Formula	Symmetry	Case	Theory	Result
In5Se8	F-43m	-	r²SCAN+rVV10	ΔE_f -0.59 eV atom⁻¹
Ag₂GeHgSTe₃	Cm, no. 8	interstitial Cu	the study of a defect (r²SCAN+rVV10, against HSE06's band edges)	E_f(defect) at E_F = (E_V + E_C)/2 for the most favorable chemical potentials 0.90 eV; interstitial formation energy at mid-gap (elemental reference) 0.53 eV